vdW-DF3-opt2 run on rhombohedral BiTlCl6 (space group R-3) finished: density = 4.77 g/cm³
r²SCAN+rVV10 run on cubic InAcTe2 (space group Fm-3m) finished: density = 7.61 g/cm³, energy above competing phases = 131 meV/atom, cohesive energy = 4.05 eV/atom
r²SCAN run on monoclinic SnAg2Cs2S4 (space group P2/c) finished: density = 4.35 g/cm³, energy above competing phases = 33 meV/atom, cohesive energy = 3.24 eV/atom; vs lab value: SnAg2Cs2S4 (orthorhombic): density = 4.796 g/cm³ (calculated from X-ray cell)
r²SCAN run on hexagonal Cu2CeO3 (space group P6_3cm) finished: density = 5.49 g/cm³, energy above competing phases = 161 meV/atom, cohesive energy = 5.34 eV/atom
r²SCAN run on rhombohedral Ca2PI (space group R-3m) finished: density = 3.32 g/cm³, energy above competing phases = -61 meV/atom, cohesive energy = 3.84 eV/atom
r²SCAN+rVV10 run on rhombohedral BiNaF6 (space group R-3) finished: density = 4.88 g/cm³, energy above competing phases = -69 meV/atom, cohesive energy = 3.49 eV/atom
r²SCAN run on orthorhombic PtLa2 (space group Pnma), no spin finished: density = 7.45 g/cm³, cohesive energy = 5.33 eV/atom, states at Fermi level = 1.151 per eV per atom
r²SCAN run on Re2Os2Ir (space group Cmcm) finished: density = 22.03 g/cm³, energy above competing phases = -4 meV/atom, cohesive energy = 7.88 eV/atom, states at Fermi level = 0.52 per eV per atom